PtSSe, sheet by LDA → ionization potential (IP) 6.1 eV